Simulation summary

Task: estimate the HSE06 hybrid DFT result for a Si vacancy with added H near the interface of SiO2 on Si(001) (model 3) (3.4 Å into the Si from interface 1) (remark: one site in one model; includes a wider rearrangement of the stack; this method missed its lab check).
Answer: transition level above valence band of Si (0/-1) 0.53 eV